First-principles data

| Compound | System | Method | Remark | Result |
|---|---|---|---|---|
| gas-phase dissociation Ir(acac)2⁺ → Ir(acac)⁺ + acac | acac: acetylacetonato | ωB97M-V//ωB97X-D3(BJ) | not checked against measurements | dissociation energy at 0 K 4.93 eV |
| bare (0001) facet of β-phase Si3N4 | band of the C-H stretch of CH3 bonded to N (the 3rd highest in wavenumber of 3 such; one mode per cell) at the reacting site after the step Hf(NEtMe)4 → Hf(NEtMe)3* + NEtMe*, computational cell 1.5 nm² in area | DFT (PBEsol) | not checked against measurements; the product may have lower forms | infrared intensity (per cell, field normal to the surface) 13 km/mol |
| a-SiO2 (4.1 OH/nm²) | tetrakis(ethylmethylamido)hafnium adsorbed on a full inhibitor layer of butylphosphonic acid (bound by BuPO3H2 + OH* → PC4H10O3* + H2O; 3.4 per nm²), lateral cell area 1.45 nm², under 10 Pa of gas | transition-state theory on optB88-vdW//r2SCAN+rVV10 | not checked against measurements; one patch of a glass that a learned potential made; the slab has a lower form; with estimated vibrations | log10 of the equilibrium fractional coverage by the intact molecule, ignoring reactions (250 °C) -4.2 |
| elementary step CH2CH(CH)O* + O* → CH2CH(C)O* + OH* on Mo(111) | - | RPBE//rev-vdW-DF2 | not checked against measurements | reaction energy (each species adsorbed separately) -0.22 eV |
| the gas-phase dissociation CF2CFCF2⁺ → CF2=C=CF2 + F⁺ | parent molecule: pentafluoroallyl radical | ωB97M-V//ωB97X-D3(BJ) | not checked against measurements | dissociation energy at 0 K 12.42 eV |
| amorphous In-Ga-Zn oxide (In:Ga:Zn = 2:2:1) | O atom (bonded to 2 Ga and 1 Zn; 2.74 Å from the defect) at interstitial H (charge -1; as H on metal; nearest metals Zn at 1.6 Å, In at 1.9 Å, In at 3.0 Å, Zn at 3.3 Å and Zn at 3.3 Å) | r2SCAN meta-GGA | not checked against measurements; a learned potential made the glass; usually not the lowest form at this charge; includes a lasting rearrangement of the glass; without the cell's charged background, about 0.2 eV higher per unit of positive charge; with the core hole its sign may differ | initial-state O 1s binding-energy shift (relative to its element's mean in the defect-free film) -0.15 eV; initial-state O 1s binding-energy shift (relative to the same atom without the defect) -0.02 eV |
| 2×1-reconstructed (100) face of germanium with each row consisting of identically oriented OH–Ge–Ge–H dimers | band of the rock of CH3 bonded to Si (the highest in wavenumber of 3 such; 3 modes per cell) at the reacting site after the step O-H* + SiMe3(NMe2) → O-SiMe3* + HNMe2, computational cell 1.3 nm² in area | rev-vdW-DF2 | not checked against measurements; the product may have lower forms | infrared intensity (per cell, field normal to the surface) 9.3 km/mol |
| amorphous 3:1:1 indium-gallium-zinc oxide | O atom (neighbours Zn at 1.89 Å (which has 3 O), Zn at 1.97 Å (4 O), Zn at 2.04 Å (4 O), Zn at 2.12 Å (4 O); 3.14 Å from the defect) at an O vacancy (charge +2; the missing O was bonded to 1 In and 3 Zn; nearest metals Zn at 2.2 Å, Zn at 2.6 Å, In at 2.7 Å, Zn at 2.7 Å and Zn at 3.3 Å), spectral broadening 1 eV, measured ZnO peak used as the energy calibration standard | r2SCAN with a full core hole | such values missed their lab check; a learned potential made the glass | onset of the O K-edge absorption (where the cross-section reaches 0.25 Mb) 532.13 eV; centroid of the O K-edge absorption (over 528 to 548 eV) 538.43 eV; peak energy of the O K-edge absorption (the only peak) 535.1 eV |
| polar orthorhombic (Pca21) HfO2 with Al on 18.8% of the cation sites and compensating vacancies on 4.69% of the O sites | stress-free, one quasi-random Hf26Al6O61 cell, uniform polarization reversal with oxygen crossing the cation planes, through Pbcm | r2SCAN+rVV10 | the polar phase is strongly distorted | volume per cation site (at the transition state) 31.64 Å³; calculated band gap (at the transition state) 3.59 eV |
| isolated neutral Na–Se atom pair | lowest state found, E(AB) − E(A) − E(B) | scalar-relativistic MP2 | not checked against measurements | interaction energy (1.8 Å apart) 1.549 eV; interaction energy (2 Å apart) -0.466 eV; interaction energy (2.2 Å apart) -1.681 eV |
| wurtzite-structure Al0.67Sc0.33N with 4.17% of its cation sites occupied by Gd | fully relaxed, single Al30Sc16Gd2N48 SQS | r2SCAN+rVV10 | - | mean Bader charge of Al 2.49 e; mean Bader charge of Sc 1.88 e; mean Bader charge of Gd 1.86 e; mean Bader charge of N -2.26 e |
| a free-standing (110) film of 8 cation layers cut from polar orthorhombic (Pca21) HfO2 | polar axis c, bare | HSE06 on r2SCAN+rVV10 geometries | not checked against measurements; the k-mesh can miss a band edge | ionisation energy (mean of both faces) 6.54 eV; electron affinity (mean of both faces) 1.44 eV; calculated band gap (counting any surface states) 5.10 eV |